Simulation summary

1. Nb3W [Fm-3m]: PET-OMAD-S (machine-learned potential) ΔHf -0.01 eV per atom